{"compound": "B2 MgLa", "method": "rVV10", "near-Fermi-level density of states (DOS, window half-width ≈ 0.2 eV) [states/eV per atom]": 1.031, "mean Fermi speed [10⁵ m/s]": 3.516, "G_VRH [GPa]": 21.51, "Young's modulus E in the Hill approximation [GPa]": 53.95, "elastic stiffness constant C11 [GPa]": 49.36, "elastic stiffness constant C12 [GPa]": 30.16}
{"compound": "Fe2PtAl3", "space_group": "P4/mmm", "system": "+2% uniaxial strain along [100]", "method": "r2SCAN+rVV10", "near-Fermi-level density of states (DOS, window half-width ≈ 0.2 eV) [states/eV per atom]": 0.527, "spin polarisation near the Fermi level [%]": -50.41, "largest single-site spin moment (m_max) [μB]": 0.336}
{"compound": "MgHfO3", "space_group": "R-3", "method": "MACE-MPA-0 (machine-learned potential)", "G_VRH [GPa]": 73.58, "Young's modulus E in the Hill approximation [GPa]": 188.5, "elastic stiffness constant C11 [GPa]": 276.0, "elastic stiffness constant C12 [GPa]": 114.5, "elastic stiffness constant C13 [GPa]": 76.87, "elastic stiffness constant C33 [GPa]": 218.6}
{"compound": "SrGa2", "space_group": "P6/mmm", "system": "uniaxially strained by +4.5% along [1-100]", "method": "GGA-PBEsol", "remark": "without LO-TO splitting", "maximum zone-center phonon frequency (no LO-TO splitting) [cm^-1]": 216}